Within harmonic transition-state theory on RPBE//rev-vdW-DF2, the elementary step *SiH2Cl2 → *SiHCl2 + *H on Si-terminated C54-TiSi2(111) in the presence of 1.7 preadsorbed C6H6 per nm² (in-plane cell area 1.82 nm²) (remark: it may split as it lands; the reactant is unbound in this method, so this means little) is found to have a log10 of the forward rate constant in s⁻¹ (200 °C) of 12.8, a log10 of the forward rate constant in s⁻¹ (300 °C) of 12.9 and a log10 of the forward rate constant in s⁻¹ (400 °C) of 12.9.

An O atom (neighbours Ga at 1.86 Å (which has 4 O), Ga at 1.87 Å (3 O), In at 2.35 Å (5 O); 3.45 Å from the defect) at an O vacancy holding one H (charge 0; as H on metal; the missing O was bonded to 3 In; nearest metals In at 2.0 Å, In at 2.1 Å, Ga at 2.4 Å, In at 2.6 Å and Ga at 3.1 Å) in amorphous indium gallium zinc oxide with an atomic ratio of In:Ga:Zn = 2:3:1 was studied in r2SCAN meta-GGA (remark: not checked against measurements; a learned potential made the glass; it may ionize in a larger cell; this form is never the stable one in HSE06), where its isotropic ¹⁷O hyperfine coupling equals -50.7 MHz, its principal ¹⁷O hyperfine value (smallest in size) equals -32.3 MHz, its principal ¹⁷O hyperfine value (middle in size) equals -32.8 MHz and its principal ¹⁷O hyperfine value (largest in size) equals -87.2 MHz.

Within harmonic transition-state theory on rev-vdW-DF2, SiHI2* dissociation to SiHI* + I* on the Ru/Si termination of CsCl-type RuSi(110), Si-precovered at 14.4 nm⁻² (in-plane cell area 0.97 nm²) (remark: this method missed its lab check on clean surfaces' barriers) is found to have a log10 of the forward rate constant in s⁻¹ (200 °C) of 9.6, a log10 of the forward rate constant in s⁻¹ (300 °C) of 10.1 and a log10 of the forward rate constant in s⁻¹ (400 °C) of 10.5.

a Si vacancy near the interface of SiO2 on Si(001) (model 3) (4.9 Å into the Si from interface 1, at a site bonded to 4 Si) was studied in TASK (remark: one site in one model; a metastable level in HSE06; a nearby site is lower; a lower state of another sort isn't counted; a broken-symmetry spin state; the same calculation in HSE06 missed its lab check), where its transition level above valence band of Si (0/-2) equals 0.51 eV.

A surface Ti atom (bonded to 6 O; 1.5 Å below the adsorbate-free surface's top heavy atom) beside intact adsorbed Hf(OMe)4 on hydroxylated anatase TiO2(001), with 4.7 terminal OH per nm² (coverage 0.78 per nm²) was studied in r²SCAN+rVV10 (remark: the real surface's full reconstruction is left out), where its shortest bond length Ti-O equals 1.80 Å and its longest bond length Ti-O equals 2.11 Å.

Within r2SCAN meta-GGA, Pb-doped 4H-SiC (P6₃mc, 1.3×10²¹ cm⁻³, 2.78% of C sites substituted) (neutral dopants repeated periodically, hexagonal (h) site with 4 Si neighbors, r2SCAN lattice constants of the undoped host, site symmetry 3m) (remark: not checked against measurements; another form is close in energy, and other methods may prefer it) is found to have a lattice strain along c if the cell were freed of 1.209 %, a lattice strain perpendicular to c if the cell were freed of 1.129 %, a linear lattice strain per dopant density of 8.60 Å³ and a calculated change in the band gap from the dopants' lattice strain alone of -0.002 eV.

Within LAK on r²SCAN geometries, a Ga atom (neighbours O at 1.84, 1.86 and 1.96 Å; nearest metal Zn at 2.74 Å; 1.85 Å from the defect) with the most spin in its sphere at an O vacancy holding one H (charge 0; as H on metal; the missing O was bonded to 2 Ga and 1 Zn; nearest metals Zn at 1.6 Å, Ga at 1.9 Å, Ga at 2.7 Å, Zn at 2.8 Å and Zn at 3.6 Å) in amorphous InGaZnO4 with a low mass density of 5.24 g cm⁻³ (remark: a learned potential made the glass; this form is never the stable one in HSE06) is found to have a net s spin on the atom (in its PAW sphere) of 0.138 electrons, a net p spin on the atom (in its PAW sphere) of 0.123 electrons and a net d spin on the atom (in its PAW sphere) of 0.002 electrons.

Within binary-encounter-Bethe (BEB) theory on G0W0 levels//ωB97X-D3(BJ), gaseous Y(OH)(OEt)2 (name: diethoxo(hydroxo)yttrium) (remark: not checked against measurements) is found to have a peak total electron-impact ionization cross section of 22.7 Å² and an electron energy at the peak of the ionization cross section of 79 eV.

The etch step (*Si)(*SiH)2SiI + I(g) → (*SiH)2SiI2 + *Si• (I• breaking the Si-Si back bond) on Si(110), with one H on each top Si atom (1.25 nm² cell) was studied in rev-vdW-DF2//r²SCAN+rVV10 (remark: r2SCAN+rVV10 missed its lab check on barriers; semilocal DFT tends to lower or remove radicals' barriers; without the halogen atom's spin-orbit coupling), where its transition-state energy (relative to the separated reactants) equals 0.03 eV.

Within HSE06 on r²SCAN geometries, an O atom (of a hydroxyl; neighbours Ga at 1.92 Å (which has 4 O), Ga at 2.17 Å (5 O), In at 2.37 Å (6 O); H at 0.994 Å; 0.99 Å from the defect) at interstitial H (charge +1; as a hydroxyl; nearest metals Ga at 2.2 Å, Ga at 2.5 Å, In at 2.7 Å, In at 2.8 Å and Ga at 2.8 Å) in amorphous indium-gallium oxide (2:1 In:Ga) (remark: such values missed their lab check; a learned potential made the glass) is found to have a quadrupole coupling C_Q of ¹⁷O of 4.67 MHz and a field-gradient asymmetry η of 0.68.

Within PBEsol on HSE06 geometries, a Fe substitutional on Hf (Fe(Hf)) in hafnon (HfSiO4) (charge -1, spin 5/2, about D2d symmetry, nucleus: Hf with 8 O at 2.06 to 2.28 Å, 3.56 Å from the atom with the most spin, mean of 4 alike) (remark: hardly checked against measurements for such a metal; the isotropic part lacks core polarization) is found to have an isotropic ¹⁷⁷Hf hyperfine coupling a of -0.81 MHz and an axial ¹⁷⁷Hf hyperfine coupling b (A∥ = a + 2b) of 0.10 MHz.

Within HSE06 ΔSCF on r²SCAN+rVV10 geometries, a C atom (in C5H7O2; bonded to O and 2 C; one of 2 alike) of reacted acetylacetone (enol) (split into C5H7O2 (on Y) and H (on O)) on bare bixbyite Y2O3(111) (coverage 0.52 per nm²) (remark: its lab check passed, but had no case like this; other products may be lower; less sure, as electrons probably drifted into a level that the hole pulls down) is found to have a core-level C 1s binding energy (from the vacuum level of the adsorbate-free surface, calibrated to one measured line) of 292.24 eV.

an O vacancy near the interface of HfO2/SiO2 on Si(110) (0.2 Å into the amorphous SiO2 from interface 1, the upper (110) face of Si against SiO2, at a site bonded to 2 Si) was studied in HSE06 hybrid DFT (remark: one site in one model; one charge is only metastable; not converged with the cell's size; this method missed its lab check), where its transition level above valence band of Si (+2/0) equals -1.12 eV, its transition level below conduction band of Si (+2/0) equals 2.25 eV, its transition level above valence band of amorphous SiO2 (+2/0) equals 2.42 eV, its transition level below conduction band of amorphous SiO2 (+2/0) equals 5.05 eV, its transition level above valence band of amorphous HfO2 (+2/0) equals 1.73 eV and its transition level below conduction band of amorphous HfO2 (+2/0) equals 3.83 eV.

Within r²SCAN+rVV10, an isolated Ti atom adsorbed on 1L-WSe2 at +1.5% biaxial strain (remark: this method missed its lab check on barriers) is found to have a hopping diffusion barrier in the easiest direction of 0.349 eV.

Within rev-vdW-DF2, the reaction Ni(CH3NC(CH3)NCH2)* → Ni* + CH3NC(CH3)NCH2* on Ni/Si-terminated NiSi(010) (axes b < a < c) (remark: this method missed its lab check; the barrier may be far too high, as the top wasn't joined to the reactant; no saddle, as the path falls straight to the products) is found to have an energy of the proposed path's top above the adsorbed reactant of 0.37 eV.

Zn in solid solution in trigonal W2C (P-31m) (element-rich limits at μi = μi(pure element) or where a vacancy formation energy reaches zero, other compounds neglected) was studied in r2SCAN meta-GGA (remark: this method missed its lab check), where its equilibrium activation energy of diffusion by W vacancies, from its most stable site (W-rich) equals 4.14 eV and its equilibrium activation energy of diffusion by W vacancies, from its most stable site (C-rich) equals 4.10 eV.

Within optB88-vdW//rev-vdW-DF2, the bond-breaking step CH3CHCH2* → CH2CHCH2* + hydrogen adatom on iridium (211) with a preadsorbed CO density of 7.3 nm⁻² (in-plane cell area 1.09 nm²) (remark: the same calculation in rev-vdW-DF2 missed its lab check on clean surfaces' barriers; the layer rearranges into a higher form than its reference, and a lower one may exist; the layer rearranges into a lower form than its reference; the layer has a lower arrangement that the search missed; the barrier may be too high, as the path starts above the reactants' lowest state) is found to have a reverse activation barrier from the separately adsorbed products of 0.69 eV.

Within r²SCAN on HSE06 geometries, a pair made of a Ga substitutional on Zr and a Hf substitutional on Zr (Ga(Zr)–Hf(Zr)) in baddeleyite (ZrO2) (charge 0, spin 1/2, about C1 symmetry, nucleus: Zr with 7 O at 2.03 to 2.28 Å, 2.28 Å from the atom with the most spin) (remark: a lower, rearranged state exists) is found to have a net spin on the atom (in its Voronoi cell) of -0.012 electrons.

Within DD-PBE0 on HSE06 geometries, substitutional Tc on the Zn site in wurtzite OZn (P6_3mc) (charge +1, spin 2, about Cs symmetry, nucleus: O with 3 Zn at 1.95 to 1.98 Å and 1 Tc at 2.19 Å, 2.19 Å from the atom with the most spin) is found to have an isotropic ¹⁷O hyperfine coupling a of -21.1 MHz, an axial ¹⁷O hyperfine coupling b (A∥ = a + 2b) of -2.22 MHz, a quadrupole coupling eQVzz/h of ¹⁷O of -0.91 MHz and a net spin on the atom (in its Voronoi cell) of 0.159 electrons.

Within PW6B95-D3(BJ)//ωB97X-D3(BJ), the pre-reactive complex for the protonolysis reaction NbCl4F + HF → NbCl3F2 + HCl in the gas phase (singlet state) (remark: not checked against measurements) is found to have an enthalpy at 298 K relative to the separated reactants of -24.2 kJ/mol.

A pair made of a Ca substitutional on Ga and a vacant Ga site (Ca(Ga)–Va(Ga)) in beta-Ga2O3 (charge -1, spin 1/2, on the Ga site with 4 O at a mean 1.84 Å and the Ga site with 6 O at a mean 2.00 Å, about C1 symmetry, nucleus: Ga with 5 O at 1.87 to 2.05 Å, 3.85 Å from the atom with the most spin) was studied in PBEsol on HSE06 geometries, where its quadrupole coupling eQVzz/h of ⁶⁹Ga equals 27.9 MHz and its net spin on the atom (in its Voronoi cell) equals 0.002 electrons.

Pt_2 on hydroxylated monoclinic HfO2(-111) (2.3 terminal, 2.3 bridging OH per nm²) (lowest-energy geometry found, no chemical reaction with the support) was studied in rev-vdW-DF2 (remark: the same calculation in r2SCAN+rVV10 missed its lab check; rests on an intact structure that is metastable against reacting with the surface; the program warned about an electronic state), where its binding energy per atom against free atoms (positive if bound) equals 3.37 eV.

The band of the umbrella of CH3 bonded to Si (3 modes per cell) at the reacting site after the step O-H* + SiMe3(NMe2) → O-SiMe3* + HNMe2 on saturated AlN(10-10) with one Al–OH bond per topmost Al and one N–H bond per topmost N (in-plane cell area of 0.9 nm²) was studied in r²SCAN+rVV10 (remark: the product may have lower forms), where its harmonic wavenumber (intensity-weighted mean) equals 1255 cm-1 and its harmonic wavenumber with D in place of H equals 1000 cm-1.

Within DFT (PBEsol), a single Ta adatom at a B step (with a triangular microfacet) of Ru(0001) is found to have a distance to the nearest Ru atom (at the step's foot) of 2.43 Å, a Bader charge (at the step's foot) of 0.90 e and a magnitude of its Hirshfeld spin moment (at the step's foot) of 0.00 μB.

Co on In's site in bixbyite In2O3 (Ia-3) (on the In site with 6 O neighbours at a mean 2.18 Å, net spin 4 μB at charge 0 and 3 μB at charge -1) was studied in HSE06 hybrid DFT (remark: the carrier changes its orbital on the way; a real capture probably passes through an excited state; the host also self-traps holes; such barriers missed their lab check, and real ones can be far lower), where its Marcus capture barrier (hole capture at charge -1) equals 0.41 eV.

Within r²SCAN+rVV10, Zr-doped wurtzite ZnO with Zr on 2.08% of cation sites and charge-compensating vacancies on 2.08% of cation sites (σ = 0, single SQS configuration, Zn46ZrO48) is found to have an effective coordination number of Zn of 4.0, a mean bond length of Zn of 1.966 Å, an effective coordination number of Zr of 4.4, a mean bond length of Zr of 2.032 Å, an effective coordination number of O of 3.9 and a mean bond length of O of 1.968 Å.

Within RPBE on r²SCAN geometries, Cu migration by the vacancy mechanism in NbSi2 (P6222) (on Nb's site, paired with a vacancy of Nb, rich limits set by the pure elements or spontaneous vacancies, ignoring other compounds) (remark: the same calculation in r2SCAN missed its lab check; an upper bound; diffusion in real samples may be far faster) is found to have an activation energy of diffusion with equilibrium vacancies (Nb-rich) of 7.77 eV and an activation energy of diffusion with equilibrium vacancies (Si-rich) of 6.19 eV.

a bilayer of α-In2Se3-type Ga2Te3 (fourfold side down) sliding from AbBcA BaAcB to AbBcA CbBaC stacking (sites labeled bottom to top, uppercase for anions and lowercase for cations) was studied in rev-vdW-DF2 (remark: not checked against measurements; rough, as the gap is nearly or fully closed; a layer's own planes slip at some shifts, so it may keep its form only by symmetry), where its change in the electrostatic potential step (vacuum above minus below) equals -12.2 mV and its switchable 2D polarization (half the magnitude of the change in the vertical dipole per area) equals 0.054 pC/m.

A pair made of a Si substitutional on La and the H interstitial (Si(La)–H(i)) in A-La2O3 (charge 0, Cs symmetry, local vibrational mode: the 4th highest of 7) was studied in r2SCAN meta-GGA (remark: its lab check passed, but had no case like this), where its isotope shift of the harmonic wavenumber (³⁰Si in place of ²⁸Si at the defect's Si) equals -13.9 cm-1.

the elementary step CH3CH2OH(ad) → CH3CHOH(ad) + H(ad) on acac-modified Mo(110) (ligand density 2.3 nm⁻²) (1.75 nm² cell, acac: acetylacetonate) was studied in RPBE//rev-vdW-DF2 (remark: the layer has a lower arrangement that the search missed), where its reverse activation barrier from the separately adsorbed products equals 0.82 eV.

the Si-Ge bond oxidation intermediate of SiF3-Ge(SiH3)3 (cluster model of SiGe) with HO2⁻ in aqueous solution (3 further explicit waters, etchant at 1 mol/L, multistep oxidation; at this point: adduct) was studied in B3LYP-D4/C-PCM, where its Si-Ge distance (bond to the leaving group) equals 2.418 Å, its Si-O distance (new bond) equals 1.762 Å and its angle between the new bond and the bond to the leaving group equals 84 degrees.

Mg at the Σ3 [1-10] symmetric tilt grain boundary with (111) boundary plane in bcc W (sitting substitutionally on W positions, solute excess counted as 1.44 solute atoms per nm²) was studied in r²SCAN + Landauer transport (remark: this method missed its lab check on pure metals' clean boundaries; may not be converged), where its specific resistance added to the clean boundary's equals -0.050 fΩ m², its specific resistance equals 1.42 fΩ m², its mean electron reflection probability equals 54.6 % and its Landauer conductance per area equals 0.3836 ×10¹⁵ S/m².